We ran HSE06 on a Si dangling bond with three Si back-bonds near the SiO₂/Si₀.₇₅Ge₀.₂₅(001) interface, the Si₀.₇₅Ge₀.₂₅ strained to Si (0.8 Å into the Si0.75Ge0.25 from interface 2, total charge +1, reaction: Si-F → bare Si + F in a nearby bond) (remark: one path at one site in one model; not checked against measurements) and found that its energy of the transition state relative to the neutral passivated site alone and a hole at the valence edge of Si0.75Ge0.25 is 2.77 eV.